{"compound": "hexagonal AsLa₂Ni₂P", "space_group": "P6̄m2, hexagonal", "method": "PBEsol+DMFT", "maximum long-time d-shell magnetic moment in the paramagnetic phase [Bohr magnetons]": 0.048, "largest unscreened (instantaneous) d-shell local moment [Bohr magnetons]": 0.993}
{"compound": "hexagonal cesium trichlorovanadate(II)", "system": "(112̄0) face, film thickness 7.2 Å", "method": "PBEsol+DMFT", "remark": "not the ground state", "maximum long-time d-shell magnetic moment in the paramagnetic phase [Bohr magnetons]": 2.950, "largest unscreened (instantaneous) d-shell local moment [Bohr magnetons]": 3.026}
{"compound": "rhombohedral C₂Cr₂Hf₃N₃", "space_group": "R3m, rhombohedral", "system": "S at the N position (S(N)) (site 1 of 3), 1 out of 12", "method": "PBEsol+DMFT", "maximum long-time d-shell magnetic moment in the paramagnetic phase [Bohr magnetons]": 2.050, "largest unscreened (instantaneous) d-shell local moment [Bohr magnetons]": 2.613}
{"compound": "hexagonal CsI₃V", "space_group": "P6₃/mmc, hexagonal", "system": "(101̄0) face, film thickness 20.7 Å", "method": "PBEsol+DMFT", "remark": "not the ground state", "maximum long-time d-shell magnetic moment in the paramagnetic phase [Bohr magnetons]": 3.003, "largest unscreened (instantaneous) d-shell local moment [Bohr magnetons]": 3.089}
{"compound": "tetragonal MnSbTi", "space_group": "P4/nmm, tetragonal", "system": "(100) face, film thickness 10.2 Å", "method": "PBEsol+DMFT", "maximum long-time d-shell magnetic moment in the paramagnetic phase [Bohr magnetons]": 1.271, "largest unscreened (instantaneous) d-shell local moment [Bohr magnetons]": 2.302, "effective mass enhancement": 1.861}
{"compound": "LuScNb2Si2", "space_group": "P4mm", "method": "PBEsol+DMFT", "maximum long-time d-shell magnetic moment in the paramagnetic phase [Bohr magnetons]": 0.096, "largest unscreened (instantaneous) d-shell local moment [Bohr magnetons]": 1.723, "effective mass enhancement": 1.036}
{"compound": "tetragonal VS₂ (vanadium(IV) sulfide)", "space_group": "P4₂/mnm, tetragonal", "method": "PBEsol+DMFT", "maximum long-time d-shell magnetic moment in the paramagnetic phase [Bohr magnetons]": 0.456, "largest unscreened (instantaneous) d-shell local moment [Bohr magnetons]": 1.854, "effective mass enhancement": 1.410}
{"compound": "hexagonal Fe₂Ge₃Mn₃", "space_group": "P6₃/mcm, hexagonal", "method": "PBEsol+DMFT", "maximum long-time d-shell magnetic moment in the paramagnetic phase [Bohr magnetons]": 2.730, "largest unscreened (instantaneous) d-shell local moment [Bohr magnetons]": 3.104}
{"compound": "orthorhombic Fe₃MnPt", "space_group": "Fmm2, orthorhombic", "method": "PBEsol+DMFT", "remark": "doubtful: the cells may differ in a second way, such as a distortion that only some of them made, so their differences needn't come from the stated change", "maximum long-time d-shell magnetic moment in the paramagnetic phase [Bohr magnetons]": 3.272, "largest unscreened (instantaneous) d-shell local moment [Bohr magnetons]": 3.500}
{"compound": "tetragonal Cu₂MnS₄Sb", "space_group": "I4̄2m, tetragonal", "system": "neutral missing Sb atom (v(Sb)), 32 atoms per supercell", "method": "PBEsol+DMFT", "maximum long-time d-shell magnetic moment in the paramagnetic phase [Bohr magnetons]": 4.339, "largest unscreened (instantaneous) d-shell local moment [Bohr magnetons]": 4.403}
{"compound": "monoclinic Ge₂NiPd₂V", "space_group": "P2₁/m, monoclinic", "method": "PBEsol+DMFT", "maximum long-time d-shell magnetic moment in the paramagnetic phase [Bohr magnetons]": 0.446, "largest unscreened (instantaneous) d-shell local moment [Bohr magnetons]": 1.947, "effective mass enhancement": 1.349}
{"compound": "orthorhombic DyRu₂Si₂", "space_group": "Fmmm, orthorhombic", "method": "PBEsol+DMFT", "maximum long-time d-shell magnetic moment in the paramagnetic phase [Bohr magnetons]": 0.054, "largest unscreened (instantaneous) d-shell local moment [Bohr magnetons]": 1.423, "effective mass enhancement": 1.075}
{"compound": "rhombohedral CoMn₃Si₄", "space_group": "R3, rhombohedral", "system": "Ir at the Co position (Ir(Co)), 1 out of 4", "method": "PBEsol+DMFT", "maximum long-time d-shell magnetic moment in the paramagnetic phase [Bohr magnetons]": 0.900, "largest unscreened (instantaneous) d-shell local moment [Bohr magnetons]": 2.066}
{"compound": "tetragonal Ni₄Pd₃Pt", "space_group": "I4/mmm, tetragonal", "method": "PBEsol+DMFT", "maximum long-time d-shell magnetic moment in the paramagnetic phase [Bohr magnetons]": 0.531, "largest unscreened (instantaneous) d-shell local moment [Bohr magnetons]": 1.062, "effective mass enhancement": 2.228}
{"compound": "cubic InNiSb", "space_group": "F4̄3m, cubic", "system": "(110) face, film thickness 6.6 Å", "method": "PBEsol+DMFT", "maximum long-time d-shell magnetic moment in the paramagnetic phase [Bohr magnetons]": 0.073, "largest unscreened (instantaneous) d-shell local moment [Bohr magnetons]": 0.966, "effective mass enhancement": 1.187}
{"compound": "antifluorite magnesium methanide", "system": "Rh at the Mg position (Rh(Mg)), 2.5% Rh substitution", "method": "PBEsol+DMFT", "remark": "doubtful: the cell's symmetry or starting geometry may have kept it from a lower structure", "maximum long-time d-shell magnetic moment in the paramagnetic phase [Bohr magnetons]": 0.517, "largest unscreened (instantaneous) d-shell local moment [Bohr magnetons]": 1.144}
{"compound": "calcite-type titanium(III) borate", "method": "PBEsol+DMFT", "maximum long-time d-shell magnetic moment in the paramagnetic phase [Bohr magnetons]": 0.978, "largest unscreened (instantaneous) d-shell local moment [Bohr magnetons]": 1.314}
{"compound": "orthorhombic MnP₄Sc₂Ti₃Zr₂", "space_group": "Cmm2, orthorhombic", "method": "PBEsol+DMFT", "maximum long-time d-shell magnetic moment in the paramagnetic phase [Bohr magnetons]": 1.575, "largest unscreened (instantaneous) d-shell local moment [Bohr magnetons]": 2.472, "effective mass enhancement": 1.691}
{"compound": "tetragonal Ir₈Mn", "space_group": "I4/mmm, tetragonal", "method": "PBEsol+DMFT", "maximum long-time d-shell magnetic moment in the paramagnetic phase [Bohr magnetons]": 1.174, "largest unscreened (instantaneous) d-shell local moment [Bohr magnetons]": 2.400}
{"compound": "A15 AlV₃", "system": "Mo at the Al position (Mo(Al)), 1 out of 8", "method": "PBEsol+DMFT", "maximum long-time d-shell magnetic moment in the paramagnetic phase [Bohr magnetons]": 0.438, "largest unscreened (instantaneous) d-shell local moment [Bohr magnetons]": 1.939}
{"compound": "tetragonal CrPt₅", "space_group": "P4/mmm, tetragonal", "system": "(110) face, film thickness 7.7 Å", "method": "PBEsol+DMFT", "maximum long-time d-shell magnetic moment in the paramagnetic phase [Bohr magnetons]": 4.438, "largest unscreened (instantaneous) d-shell local moment [Bohr magnetons]": 4.511}
{"compound": "tetragonal Hf₃Mn₂Pd", "space_group": "P4/mmm, tetragonal", "system": "(110) face, film thickness 6.7 Å", "method": "PBEsol+DMFT", "maximum long-time d-shell magnetic moment in the paramagnetic phase [Bohr magnetons]": 1.984, "largest unscreened (instantaneous) d-shell local moment [Bohr magnetons]": 2.672, "effective mass enhancement": 2.626}
{"compound": "La3NiInSbS6", "space_group": "P1", "system": "middle pair", "method": "PBEsol+DMFT", "remark": "not the ground state", "maximum long-time d-shell magnetic moment in the paramagnetic phase [Bohr magnetons]": 0.779, "largest unscreened (instantaneous) d-shell local moment [Bohr magnetons]": 1.054}
{"compound": "TaRh3", "space_group": "P63/mmc", "system": "(0001) surface, 8.8 Å film", "method": "PBEsol+DMFT", "maximum long-time d-shell magnetic moment in the paramagnetic phase [Bohr magnetons]": 0.151, "largest unscreened (instantaneous) d-shell local moment [Bohr magnetons]": 1.273, "effective mass enhancement": 1.150}
{"compound": "cubic BaFeO₃", "space_group": "Pm3̄m, cubic", "system": "Cs at the Ba position (Cs(Ba)), 1 out of 8", "method": "PBEsol+DMFT", "maximum long-time d-shell magnetic moment in the paramagnetic phase [Bohr magnetons]": 3.738, "largest unscreened (instantaneous) d-shell local moment [Bohr magnetons]": 3.905}
{"compound": "trigonal Ge (germanium)", "space_group": "P3̄m1, trigonal", "system": "substitutional Mo dopant (Mo(Ge)), 1 out of 36", "method": "PBEsol+DMFT", "maximum long-time d-shell magnetic moment in the paramagnetic phase [Bohr magnetons]": 2.005, "largest unscreened (instantaneous) d-shell local moment [Bohr magnetons]": 2.515}
{"compound": "rhombohedral Pd₂SbSn₄", "space_group": "R3̄m, rhombohedral", "method": "PBEsol+DMFT", "maximum long-time d-shell magnetic moment in the paramagnetic phase [Bohr magnetons]": 0.002, "largest unscreened (instantaneous) d-shell local moment [Bohr magnetons]": 0.701}
{"compound": "orthorhombic Co₂Ge (dicobalt germanide)", "space_group": "Pnma, orthorhombic", "method": "PBEsol+DMFT", "maximum long-time d-shell magnetic moment in the paramagnetic phase [Bohr magnetons]": 0.340, "largest unscreened (instantaneous) d-shell local moment [Bohr magnetons]": 1.434, "effective mass enhancement": 1.645}
{"compound": "V2Pt9Ga", "space_group": "P4/mmm", "system": "Ni substituting for Pt (site 1 of 4), 5.56% Ni", "method": "PBEsol+DMFT", "maximum long-time d-shell magnetic moment in the paramagnetic phase [Bohr magnetons]": 1.066, "largest unscreened (instantaneous) d-shell local moment [Bohr magnetons]": 2.067}
{"compound": "tetragonal CoRh₂Sb", "method": "PBEsol+DMFT", "maximum long-time d-shell magnetic moment in the paramagnetic phase [Bohr magnetons]": 1.682, "largest unscreened (instantaneous) d-shell local moment [Bohr magnetons]": 1.891}
{"compound": "CaFe2BiO6", "space_group": "R3", "system": "Mn substituting for Fe (site 2 of 2), 1 in 8", "method": "PBEsol+DMFT", "maximum long-time d-shell magnetic moment in the paramagnetic phase [Bohr magnetons]": 4.327, "largest unscreened (instantaneous) d-shell local moment [Bohr magnetons]": 4.407}
{"compound": "Tl2MnSnTe4", "space_group": "I-42m", "system": "(100) surface, 12.6 Å film", "method": "PBEsol+DMFT", "remark": "not the ground state", "maximum long-time d-shell magnetic moment in the paramagnetic phase [Bohr magnetons]": 4.815, "largest unscreened (instantaneous) d-shell local moment [Bohr magnetons]": 4.835}